DFT results

r2SCAN run on Tl3YAs2O6 (P-3m1) finished: E_form = -1.70 eV atom⁻¹
r2SCAN run on YB2C2 (I4/mcm) finished: E_form = -0.52 eV atom⁻¹
r2SCAN+U+rVV10 run on RbSrCo2Br8 (P-1) finished: E_form = -1.19 eV atom⁻¹
r2SCAN run on La5Co (C2/m) finished: E_form = 0.05 eV atom⁻¹
r2SCAN run on Sc3Mg2Pt3 (P63/mcm) finished: E_form = -1.04 eV atom⁻¹
r2SCAN+rVV10 run on PrTbH2Cl4 (P-6m2) finished: E_form = -2.10 eV atom⁻¹
r2SCAN+rVV10 run on Bi8S3 (R-3m) finished: E_form = -0.17 eV atom⁻¹
r2SCAN run on Nb3CSe3 (P2_1/m) finished: E_form = -0.91 eV atom⁻¹
r2SCAN run on Sc6MnCo5 (Immm) finished: E_form = -0.25 eV atom⁻¹
r2SCAN run on MgHfPdZn (F-43m) finished: E_form = -0.46 eV atom⁻¹
r2SCAN run on MgTi3C (Pm-3m) finished: E_form = -0.39 eV atom⁻¹
r2SCAN run on ZrTiPd14 (P4/mmm) finished: E_form = -0.40 eV atom⁻¹
r2SCAN run on Zr6Co2In (Immm) finished: E_form = -0.17 eV atom⁻¹
r2SCAN run on Y3Ni2Ga7 (Cmmm) finished: E_form = -0.67 eV atom⁻¹
r2SCAN run on TiAsSe (Immm) finished: E_form = -0.98 eV atom⁻¹
r2SCAN run on Zr3Zn4Ga2 (C2/m) finished: E_form = -0.50 eV atom⁻¹
r2SCAN run on Ca3H5Br (Cmcm) finished: E_form = -0.94 eV atom⁻¹
r2SCAN+rVV10 run on KIn2GaBr4 (P2/m) finished: E_form = -0.94 eV atom⁻¹
r2SCAN run on SrRhGa6 (P4/mmm) finished: E_form = -0.50 eV atom⁻¹
r2SCAN+U run on BaNiCr2O8 (R-3) finished: E_form = -2.01 eV atom⁻¹
r2SCAN run on Mg3Ga3Sn (P63/m) finished: E_form = -0.05 eV atom⁻¹
r2SCAN+rVV10 run on Y6GeTe2Se3 (C2/m) finished: E_form = -1.78 eV atom⁻¹
r2SCAN run on Ag13(AsO4)3I4 (P2_1/m) finished: E_form = -0.64 eV atom⁻¹
r2SCAN run on Sc2HfTiP4 (P2/m) finished: E_form = -1.51 eV atom⁻¹